Calculated properties

| Compound | Space group | Case | Method | Remark | Highest Γ-point phonon frequency [cm⁻¹] |
|---|---|---|---|---|---|
| yttrium dicarbide | P6/mmm, no. 191 | - | GGA-PBE | without LO-TO splitting | 466 |
| InScN2 | R-3m, no. 166 | ε_[0001] = +1.5%, uniaxial | GGA-PBE | without LO-TO splitting | 557 |
| SnLi2N2 | P-3m1, no. 164 | ε_[0001] = +0.5%, uniaxial | GGA-PBEsol | without LO-TO splitting | 573 |
| K2S | Fm-3m | - | PBEsol+D3(BJ) | without LO-TO splitting | 190 |
| cesium lithium chromate | F-43m, no. 216 | - | AM05 | without LO-TO splitting | 950 |
| platinum disulfide | - | atomically thin sheet | GGA-PBE | without LO-TO splitting | 325 |
| molybdenum ditelluride | - | atomically thin sheet, under an in-plane biaxial strain of +2% | PET-OMat-S (machine-learned potential) | without LO-TO splitting | 285 |
| cesium alanate | I-4m2, no. 119 | - | MACE-MPA-0 (machine-learned potential) | without LO-TO splitting | 1788 |